GGA-PBEsol gives cubic SrF2 (Fm-3m) (+1.2% biaxial strain in the (110) plane) a static dielectric constant ε0 of 7. When unstrained SrF2 (Fm-3m) is measured, the static permittivity is 6.5 (300 K, at 500 Hz-100 GHz).
GGA-PBEsol gives anatase (titania) (+3% equibiaxial strain in (001), other strain components zero) a static dielectric constant ε0 of 613. When unstrained TiO2 (anatase, I41/amd) is measured, the static permittivity is 31 (average over directions).
r²SCAN gives trigonal YAl₂N₃ (No. 156) a static dielectric constant ε0 of 11.
GGA-PBEsol predicts that tetragonal Ba₂ZrSnO₆ (No. 123) has a static dielectric constant ε0 of 31.
GGA-PBE gives cubic AgCl (silver(I) chloride) (No. 216) (remark: doubtful) a static dielectric constant ε0 of 7. When AgCl (Fm-3m) is measured, the static permittivity is 11.2 (293 K, at 10 kHz).
DFT-LDA gives orthorhombic BaSrHfTiO₆ (No. 25) a static dielectric constant ε0 of 57.
GGA-PBE predicts that elpasolite cesium lithium yttrium chloride (No. 225) has a static dielectric constant ε0 of 14.
PBE+D3(BJ) predicts that WMoS4 (P-6m2) (+1.2% uniaxial strain along [0001]) has a static dielectric constant ε0 of 12.